We ran r2SCAN+rVV10 on Al2V2S5 (R-3m, rhombohedral) and found that its atomic volume is 19.1 Å³ per atom.
We ran r2SCAN+rVV10 on CsTaS3 (Cmc2_1, orthorhombic) and found that its atomic volume is 27.9 Å³ per atom.
When Ti4Ta7Mn (P4/mmm, tetragonal) is calculated with PBEsol, the maximum local moment m_max is 1.41 Bohr magnetons, the saturation magnetization is 0.00 T, the spin polarization ratio at the Fermi energy (absolute value) is 0.00 % and the energy of the lowest non-ferromagnetic order relative to the ferromagnetic state is -15 meV per magnetic atom.
When VNi3P3 (C2/c, monoclinic) is calculated with r2SCAN+rVV10 (remark: the magnetic order is undecided), the maximum local moment m_max is 0.74 Bohr magnetons, the saturation magnetization is 0.10 T, the spin polarization ratio at the Fermi energy (absolute value) is 3 % and the energy of the lowest non-ferromagnetic order relative to the ferromagnetic state is 1 meV per magnetic atom.
We ran r2SCAN+rVV10 on Fe2RhPdAl4 (R-3m) and found that its net spin moment is 0.00 Bohr magnetons per atom.
We ran r2SCAN on VZnC (P-3, trigonal) and found that its atomic volume is 11.8 Å³ per atom.
We ran r2SCAN on Cu2SiS3 (Imm2) and found that its rigidity modulus is 38 GPa and its elastic modulus (E) is 101 GPa.
When Ba3MgO4 (P4/nmm) is calculated with r2SCAN, the calculated density is 5.70 g/cm3, the E_hull (compound itself excluded from the hull) is 18 meV atom⁻¹ and the E_coh is 5.19 eV atom⁻¹.